HSE06, intrinsic part, bands filled at 300 K run on BiTeS [C2/m] finished: intrinsic spin Hall conductivity calculated with HSE06 = -4 ħ/e S/cm, HSE06 spin Hall conductivity with spin polarization parallel to the spin current = 14 ħ/e S/cm
HSE06, with r²SCAN's spin-orbit correction run on Y3Si6N11 [P4bm], wavelength: 193, thickness: 2000, diameter: 50, bias: 3, gap: HSE06, bands: semilocal, electron mobility: 20 (remark: with an input set by hand) finished: calculated absorber energy bandgap (Eg) in the photodiode = 4.31 eV
Boltzmann equation in r²SCAN, with Ba's mass set to 40.1 run on BaZn₂(PO₄)₂ [P2₁/c], temperature: 300, mass of: Ba, mass: 40.1 finished: mean relative phonon linewidth at 300 K (BTE, r2SCAN, one element's mass changed) = 4.78 %, share of κ_lat due to interband phonon tunnelling at 300 K (r2SCAN, Boltzmann equation, mass substitution on one element) = 32.98 %, four-phonon contribution to the total scattering rate of heat-carrying phonons at 300 K with one element's mass modified (BTE, r2SCAN) = 33.9 %, phonon mean free path at 50% cumulative lattice thermal conductivity at 300 K (BTE, r2SCAN, one element's mass changed) = 19.8 nm
r²SCAN run on La₂TcFeSi₂ [P-4m2] (remark: the magnetic order is undecided) finished: maximum magnetic moment on an individual atom = 2.46 μB, saturation magnetic polarisation Js = 0.18 T, Fermi-level spin polarization magnitude = 34 %